Q: What does r2SCAN+SOC give for a neutral P-on-Pd antisite defect (PPd) in Pd₂ZrP₂ (P-3m1, trigonal) (supercell size: 30 atoms)?
A: The mean density of states in a window of roughly ±0.4 eV centred on EF is 0.461 states/eV per atom.

Q: What does PBEsol give for Pd substituting for Ag (site 1 of 4) in Ag4Cu3Al (R3m) (1 in 16)?
A: The mean density of states in a window of roughly ±0.4 eV centred on EF is 0.282 states/eV per atom.